DFT results

r2SCAN meta-GGA gives a neutral Pt vacancy in IrPt2Zn (Cmmm) (32-atom cell, from the pure elements) a defect formation energy of 1.9 eV.
SevenNet-0 (machine-learned potential) gives a neutral Xe interstitial in Sr2PtZn7 (P-4m2) (30-atom cell, from the pure elements) a defect formation energy of 5.7 eV.
rMS-RPBEl predicts that neutral rhodium on the hafnium site (RhHf) in SnNiRhHf (F-43m, No. 216) (supercell size: 32 atoms, reference: pure elements) (remark: doubtful: it includes the strain energy of another functional's geometry) has a defect formation energy of 2.1 eV.
HSE06 hybrid DFT predicts that a neutral Ti vacancy in Ti3AuC (Pm-3m) (40-atom cell, from the pure elements) (remark: doubtful: it includes the strain energy of another functional's geometry) has a defect formation energy of 4.2 eV.
r2SCAN meta-GGA predicts that a neutral nitrogen monovacancy (VN) (next to 1 Al and 3 In) in AlIn4ScN6 (C2, No. 5) (supercell size: 36 atoms, reference: pure elements) has a defect formation energy of 2.4 eV.
HSE06 hybrid DFT predicts that a neutral copper monovacancy (VCu) in MnCuTlSe2 (I-4m2, No. 119) (supercell size: 25 atoms, reference: pure elements) (remark: not the ground state; doubtful: it includes the strain energy of another functional's geometry) has a defect formation energy of 0.8 eV.
MACE-MPA-0 (machine-learned potential) gives a neutral silver monovacancy (VAg) in AgCoTi4 (P4/mmm, No. 123) (supercell size: 24 atoms, reference: pure elements) a defect formation energy of 1.6 eV.
DFT (PBEsol) gives a neutral Ni-on-Sc antisite in ScNi2P2 (I4/mmm) (25-atom cell, from the pure elements) a defect formation energy of 3.5 eV.
HSE06 hybrid DFT gives neutral silver on the copper site (AgCu) (site 1 of 6) in AlCu6Ag5 (Cm, No. 8) (supercell size: 36 atoms, reference: pure elements) (remark: doubtful: it includes the strain energy of another functional's geometry) a defect formation energy of 0.4 eV.
r2SCAN meta-GGA gives a neutral nitrogen interstitial (N_{i}) in Cu4Sr2GeAs3 (P-4m2, No. 115) (supercell size: 30 atoms, reference: pure elements) a defect formation energy of 0.9 eV.
r2SCAN meta-GGA predicts that a neutral silver monovacancy (VAg) (next to 6 Ag and 6 Pd) in Ag5Pd2 (P-1, No. 2) (Ag-rich case, periodic cell with 28 atoms) has a defect formation energy of 1.3 eV.
DFT-LDA predicts that a neutral Cd vacancy in CdZn3S2Te2 (P3m1) (32-atom cell, from the pure elements) (remark: doubtful) has a defect formation energy of 2.7 eV.
HSE06 hybrid DFT predicts that the neutral platinum self-interstitial (Pt_{i}) in In3PtMg12 (P4/mmm, No. 123) (supercell size: 32 atoms, reference: pure elements) (remark: doubtful: it includes the strain energy of another functional's geometry) has a defect formation energy of -0.8 eV.
HSE06 hybrid DFT predicts that a neutral As vacancy in Ca2Rh3As (R-3m) (24-atom cell, from the pure elements) (remark: doubtful: it includes the strain energy of another functional's geometry) has a defect formation energy of 4.4 eV.
DFT-LDA gives a neutral oxygen monovacancy (VO) (site 1 of 9) in MgC5P2H16O9Cl2 (P-1, No. 2) (supercell size: 70 atoms, reference: pure elements) (remark: doubtful: it includes the strain energy of another functional's geometry) a defect formation energy of 4.0 eV.
r2SCAN+SOC predicts that a neutral copper monovacancy (VCu) (next to 4 Al, 7 Cu and 3 Ru) in Al3Cu7Ru2 (P3m1, No. 156) (supercell size: 36 atoms, reference: pure elements) has a defect formation energy of 0.5 eV.
r2SCAN+SOC predicts that a neutral H interstitial in PtAgCu3 (I4mm) (25-atom cell, from the pure elements) (remark: doubtful: it includes the strain energy of another functional's geometry) has a defect formation energy of 0.3 eV.
r2SCAN+D3(BJ) predicts that a neutral sulfur monovacancy (VS) in Pt4HfS2Se8 (P-3m1, No. 164) (supercell size: 45 atoms, reference: pure elements) has a defect formation energy of 2.2 eV.
DFT-LDA predicts that a neutral magnesium monovacancy (v_{Mg}) in magnesium metavanadate (C2/m, No. 12) (supercell size: 54 atoms, reference: pure elements) (remark: doubtful: it includes the strain energy of another functional's geometry) has a defect formation energy of 9.9 eV.
HSE06 hybrid DFT gives a neutral gallium monovacancy (VGa) in AlGa2 (P4/mmm, No. 123) (Ga-rich case, periodic cell with 54 atoms) (remark: doubtful: it includes the strain energy of another functional's geometry) a defect formation energy of 0.3 eV.
PET-OMAD-S (machine-learned potential) gives a neutral boron interstitial (B_{i}) in Al2CuNi2Ti (Amm2, No. 38) (supercell size: 24 atoms, reference: pure elements) a defect formation energy of 1.3 eV.
PET-MAD-S 1.6 (machine-learned potential) predicts that neutral titanium on the iridium site (TiIr) in IrMoTiZr (F-43m, No. 216) (supercell size: 32 atoms, reference: pure elements) has a defect formation energy of 2.1 eV.
r2SCAN+SOC gives neutral silver on the tin site (AgSn) in BiSnAg (R-3m, No. 166) (supercell size: 24 atoms, reference: pure elements) (remark: doubtful: it includes the strain energy of another functional's geometry) a defect formation energy of 0.2 eV.
vdW-DF3-opt1 gives neutral scandium on the gold site (ScAu) (site 1 of 2) in InAu4Sc5 (P4/mmm, No. 123) (supercell size: 40 atoms, reference: pure elements) (remark: doubtful: it includes the strain energy of another functional's geometry) a defect formation energy of 1.9 eV.